Simulation summary

rearranged amorphous HfO2 with F, recoil ejection of HfF4 from the surface, kick along the outward normal to the group HfF4 as a whole with ligands that it shared with its neighbours, which has 2 Hf-O and 3 F-Hf bonds to the surface and whose Hf lies 1.90 Å below the highest atom, 1.19 nm² cell at 0 K by HSE06 on r2SCAN geometries (remark: not checked against measurements; a learned potential made the glass) → ΔE for removal of neutral HfF4 to infinity (all atoms frozen) 12.74 eV